Crystal	System	Theory	Remark	Result
clean wurtzite ZnO(10-10) surface	ligand transfer O* + SF4 → O-SF3* + F*, which hands F to a top Zn atom (originally bonded to 3 O), 1.34 nm² cell	r²SCAN+rVV10	not checked against measurements	barrier height measured from the adsorbed state 0.07 eV; TS energy relative to separated reactants -1.42 eV; reverse activation barrier, Ea,rev 0.05 eV; overall activation energy, taken as the largest climb from any state to a later one 0.07 eV
4H-SiC	point defect Os(Si), on the quasi-cubic site of Si, net spin 2 μB at charge +2 and 1 μB at charge +1	r2SCAN	such energies were too low in their lab check	vertical PL energy, conduction band electron captured by the defect at q = +2 2.24 eV; E_opt (vertical), hole photoionization to the valence band from charge +2 0.37 eV